crystal & system & method & remark & Bader charge of the reacting Pt atom at the transition state [e] & Bader charge of the reacting W atom at the transition state [e] & Bader charge of the reacting F atom at the transition state [e] \\
\hline
Pt(111) surface, no adsorbates or surface termination groups & reaction WF5* → WF4* + F* (further dissociation; following WF6 → WF5* + F*; the grafted W is bonded to one Pt of the surface), 1.07 nm² cell & r2SCAN+rVV10 & its electronic state is in doubt & 0.30 & 2.81 & -0.58 \\